Calculated properties

PBEsol predicts that CoCu<sub>2</sub>Al (Pmmm) has a bulk resistivity at room temperature of 11.3 micro-ohm cm.